DFT results

PET-OMat-S (machine-learned potential) run on TaNi3Cu3Ga in Pmmm, -2.4% uniaxial strain along [100] finished: volume = 12.5 Å³ per atom
DFT (PBEsol) run on Na5LiF6 in C2/m finished: volume = 11.8 Å³ per atom